First-principles data

Compound; Symmetry; Case; Theory; Remark; Result
In4Ga2AlAs7; C2, No. 5; -1.6% (001) biaxial strain; GGA-PBEsol; -; "strain energy per atom 4.774 meV atom⁻¹; average in-plane stress (σ_xx + σ_yy)/2 (tensile > 0) -1.781 GPa"
Nb3Mo5; P4/mmm, No. 123; -; optB88-vdW; -; N(E) within ~0.2 eV of E_F 0.500 states/eV per atom
Zr5Ni2Pt; P-4m2, No. 115; -; GAM; -; average volume per atom 18.8 Å3/atom
MnSn2; I4/mcm, No. 140; +2.4% (110) biaxial strain; LAK; -; magnetic moment 1.17 μB per atom
CrMnCo4Al2; P4/mmm, No. 123; -; HSE; doubtful: the cell isn't fully relaxed; calculated VBM–CBM gap 0.00 eV
Li3CeSb2; P-3m1; +1.2% shear strain between [11-20] and [1-100]; B1WC; -; calculated VBM–CBM gap 0.50 eV
AuHg2GaTe4; I-4, No. 82; -; GGA-PBEsol; -; "stiffness matrix element C44 23.83 GPa; Voigt-Reuss-Hill Poisson ratio ν_VRH 0.346; longitudinal sound velocity v_l (polycrystalline) 3.018 km s⁻¹; aggregate shear-wave velocity V_S 1.463 km s⁻¹; Debye temperature from elastic constants 154.3 K"
Sr2CaMgCl8; Cmmm, No. 65; +2% (100) biaxial strain; TM; -; calculated VBM–CBM gap 4.89 eV